Computed values

CrB-type HfAl(061) slab; r2SCAN meta-GGA; surface energy per unit area 2.01 J/m2
Ca1 La1 Zn10(120) slab (Pmmm); r2SCAN meta-GGA; surface energy per unit area 1.08 J/m2
C1 Co2 Ta4(100) slab (Fd-3m); r2SCAN meta-GGA; surface energy per unit area 3.37 J/m2
Cs2 S3 Si1(11-1) slab (C2/m); r2SCAN+rVV10; surface energy per unit area 0.23 J/m2
LiMnAsO4 (Pnma), (201) surface; r2SCAN+U (remark: may be polar); surface energy per unit area 0.75 J/m2
C49-TiSi2(130) slab; r2SCAN meta-GGA; surface energy per unit area 1.73 J/m2
MgZnGa2 (Pnma), (100) surface; r2SCAN meta-GGA; surface energy per unit area 0.76 J/m2
Cd1 Cu2 Se4 Si1(010) slab (Pmn2_1); r2SCAN+rVV10; surface energy per unit area 0.32 J/m2
O3 Sn1 Tl2(001) slab (Pnma); r2SCAN meta-GGA; surface energy per unit area 0.26 J/m2
B4 Mo1 Ti3(10-1) slab (Pm); r2SCAN meta-GGA; surface energy per unit area 3.36 J/m2
Ga1 La1 Te2(011) slab (P2_1/m); r2SCAN+rVV10; surface energy per unit area 0.56 J/m2
Ca3 Mo1 O6(11-20) slab (R-3); r2SCAN meta-GGA (remark: may be polar); surface energy per unit area 1.81 J/m2